Computed values

With r2SCAN meta-GGA, we obtain for tetragonal CaTiO3 a percentage change in lattice constant a for a volume change of 1% of 0.38 and an axial strain εc (%) at a volume strain of 1% of 0.23.
With r2SCAN meta-GGA, we obtain for orthorhombic Ru2Si3 (Pbcn) a percentage change in lattice constant a for a volume change of 1% of 0.38, a Δb/b (%) per 1% ΔV/V of 0.28 and an axial strain εc (%) at a volume strain of 1% of 0.34.
With r2SCAN meta-GGA, we obtain for trigonal Li3SmSb2 (P-3m1) a percentage change in lattice constant a for a volume change of 1% of 0.32 and an axial strain εc (%) at a volume strain of 1% of 0.35.
Calculations on tetragonal Fe5Ni4 (I4/mmm) with r2SCAN meta-GGA yield a percentage change in lattice constant a for a volume change of 1% of 0.36 and an axial strain εc (%) at a volume strain of 1% of 0.28.
Calculations on orthorhombic Sc4S3 (Cmmm) with r2SCAN meta-GGA yield a percentage change in lattice constant a for a volume change of 1% of 0.36, a Δb/b (%) per 1% ΔV/V of 0.31 and an axial strain εc (%) at a volume strain of 1% of 0.33.
With r2SCAN meta-GGA, we obtain for hexagonal ScNiSn (P-62m) a percentage change in lattice constant a for a volume change of 1% of 0.28 and an axial strain εc (%) at a volume strain of 1% of 0.44.
Calculations on monoclinic ordered MgSiAs1.5P0.5 (C2) with r2SCAN meta-GGA yield a percentage change in lattice constant a for a volume change of 1% of 0.44, a Δb/b (%) per 1% ΔV/V of 0.24 and an axial strain εc (%) at a volume strain of 1% of 0.26.
With r2SCAN meta-GGA, we obtain for V2CP MAX phase (P63/mmc) a percentage change in lattice constant a for a volume change of 1% of 0.36 and an axial strain εc (%) at a volume strain of 1% of 0.27.
With r2SCAN meta-GGA, we obtain for tetragonal Rb3TiF7 (P4/mbm) a percentage change in lattice constant a for a volume change of 1% of 0.40 and an axial strain εc (%) at a volume strain of 1% of 0.20.
With r2SCAN meta-GGA, we obtain for triclinic CaGe2O5 a percentage change in lattice constant a for a volume change of 1% of 0.52, a Δb/b (%) per 1% ΔV/V of 0.12 and an axial strain εc (%) at a volume strain of 1% of 0.36.
With r2SCAN+rVV10, we obtain for orthorhombic ordered CdTe0.25Se0.75 (Pmm2) a percentage change in lattice constant a for a volume change of 1% of 0.32, a Δb/b (%) per 1% ΔV/V of 0.33 and an axial strain εc (%) at a volume strain of 1% of 0.35.
Calculations on Sc2Fe3Si (P63/mmc) with r2SCAN meta-GGA yield a percentage change in lattice constant a for a volume change of 1% of 0.32 and an axial strain εc (%) at a volume strain of 1% of 0.36.
Calculations on triclinic ordered GeSe0.25S0.75 (P-1) with r2SCAN+rVV10 yield a percentage change in lattice constant a for a volume change of 1% of 0.34, a Δb/b (%) per 1% ΔV/V of 0.33 and an axial strain εc (%) at a volume strain of 1% of 0.40.
Calculations on tetragonal La2MoO6 (I4_1/acd) with r2SCAN meta-GGA yield a percentage change in lattice constant a for a volume change of 1% of 0.39 and an axial strain εc (%) at a volume strain of 1% of 0.23.
Calculations on hexagonal Zr5Sn3P (P6_3/mcm) with r2SCAN meta-GGA yield a percentage change in lattice constant a for a volume change of 1% of 0.28 and an axial strain εc (%) at a volume strain of 1% of 0.44.
Calculations on MnSn2NbO8 (Cmmm) with r2SCAN+U yield a percentage change in lattice constant a for a volume change of 1% of 0.39, a Δb/b (%) per 1% ΔV/V of 0.36 and an axial strain εc (%) at a volume strain of 1% of 0.25.
Calculations on tetragonal CrZrTaO6 (P4_2nm) with r2SCAN+U yield a percentage change in lattice constant a for a volume change of 1% of 0.39 and an axial strain εc (%) at a volume strain of 1% of 0.22.
Calculations on triclinic VBr3 (P-1) with r2SCAN+U+rVV10 yield a percentage change in lattice constant a for a volume change of 1% of 0.21, a Δb/b (%) per 1% ΔV/V of 0.21 and an axial strain εc (%) at a volume strain of 1% of 0.48.
With r2SCAN meta-GGA, we obtain for orthorhombic Dy3Ag4Sn4 (Immm) a percentage change in lattice constant a for a volume change of 1% of 0.31, a Δb/b (%) per 1% ΔV/V of 0.35 and an axial strain εc (%) at a volume strain of 1% of 0.34.
Calculations on hexagonal HfS2 (P6_3/mmc) with r2SCAN+rVV10 yield a percentage change in lattice constant a for a volume change of 1% of 0.11 and an axial strain εc (%) at a volume strain of 1% of 0.79.
With r2SCAN meta-GGA, we obtain for orthorhombic YAl2N3 (Cmc2_1) a percentage change in lattice constant a for a volume change of 1% of 0.33, a Δb/b (%) per 1% ΔV/V of 0.32 and an axial strain εc (%) at a volume strain of 1% of 0.35.
Calculations on Ni5O8 (C2/m) with r2SCAN+U yield a percentage change in lattice constant a for a volume change of 1% of 0.61, a Δb/b (%) per 1% ΔV/V of 0.20 and an axial strain εc (%) at a volume strain of 1% of 0.26.
With r2SCAN meta-GGA, we obtain for monoclinic Ti3Te4 (C2/m) a percentage change in lattice constant a for a volume change of 1% of 0.34, a Δb/b (%) per 1% ΔV/V of 0.31 and an axial strain εc (%) at a volume strain of 1% of 0.31.
With r2SCAN+U+rVV10, we obtain for trigonal MnCr2O8 (P-3) a percentage change in lattice constant a for a volume change of 1% of 0.25 and an axial strain εc (%) at a volume strain of 1% of 0.50.
Calculations on monoclinic Te (C2/m) with r2SCAN+rVV10 yield a percentage change in lattice constant a for a volume change of 1% of 0.57, a Δb/b (%) per 1% ΔV/V of 0.41 and an axial strain εc (%) at a volume strain of 1% of 0.01.
With r2SCAN meta-GGA, we obtain for rhombohedral ZnInGaO4 (R3m) a percentage change in lattice constant a for a volume change of 1% of 0.33 and an axial strain εc (%) at a volume strain of 1% of 0.34.
Calculations on tetragonal ordered CdSn0.5Ge0.5P2 (I-4) with r2SCAN meta-GGA yield a percentage change in lattice constant a for a volume change of 1% of 0.33 and an axial strain εc (%) at a volume strain of 1% of 0.34.
With r2SCAN meta-GGA, we obtain for tetragonal BaGa4 (I4/mmm) a percentage change in lattice constant a for a volume change of 1% of 0.35 and an axial strain εc (%) at a volume strain of 1% of 0.29.
With r2SCAN+rVV10, we obtain for tetragonal MgInAlSe4 (I-4) a percentage change in lattice constant a for a volume change of 1% of 0.40 and an axial strain εc (%) at a volume strain of 1% of 0.19.
Calculations on Sr6ScAl(BO3)6 (R-3) with r2SCAN meta-GGA yield a percentage change in lattice constant a for a volume change of 1% of 0.40 and an axial strain εc (%) at a volume strain of 1% of 0.20.
With r2SCAN meta-GGA, we obtain for In2S3 (I41/amd) a percentage change in lattice constant a for a volume change of 1% of 0.33 and an axial strain εc (%) at a volume strain of 1% of 0.34.
Calculations on hexagonal IrAl3 (P6_3/mmc) with r2SCAN meta-GGA yield a percentage change in lattice constant a for a volume change of 1% of 0.32 and an axial strain εc (%) at a volume strain of 1% of 0.37.